C (carbon) (Fd-3m), substitutional N adjacent to substitutional O (NC–OC), charge 0, spin 1/2, about Cs symmetry, nucleus: C with 4 C at 1.53 to 1.55 Å, 2.33 Å from the atom with the most spin, mean of 2 alike
functional: PBEsol on HSE06 geometries
carbon-13 contact hyperfine coupling: 43.7 MHz
dipolar ¹³C hyperfine coupling constant T (A∥ = a_iso + 2T): 4.07 MHz
atomic spin population (Voronoi partitioning): 0.039 electrons

4H-silicon carbide, Ga dopant on a Si site adjacent to a Mg dopant on a Si site (GaSi–MgSi), 4H polytype, charge -1, spin 1, on the hexagonal site of Si and the quasi-cubic site of Si, about C1 symmetry, nucleus: C with 2 Si at 1.81 to 1.82 Å, 1 Ga at 1.98 Å and 1 Mg at 2.11 Å, with the most spin
functional: HSE06
remark: the ground state is unsure
carbon-13 contact hyperfine coupling: 23.1 MHz
dipolar ¹³C hyperfine coupling constant T (A∥ = a_iso + 2T): 26.3 MHz
atomic spin population (Voronoi partitioning): 0.567 electrons
s contribution to the site's PAW-sphere spin magnetisation: 0.017 electrons
net p-electron spin within the atom's projector augmented-wave sphere: 0.305 electrons